Calculated properties

| formula | symmetry | functional | enthalpy of formation [eV per atom] |
|---|---|---|---|
| Dy2SbO2 | I4/mmm | MACE-MPA-0 (machine-learned potential) | -2.84 |
| MoCu4 | I4/m | r²SCAN | 0.33 |